compound; case; method; remark; Sr 3d XPS chemical shift vs. Sr on the Zr site (q = -2) [eV]
baddeleyite (zirconia); silicon-strontium pair (Si_Zr–Sr_Zr), charge -2, atom: Sr with 7 O at 2.26 to 2.53 Å, part of the defect; PBEsol ΔSCF on r²SCAN geometries; such values missed their lab check, which had only other elements; 0.42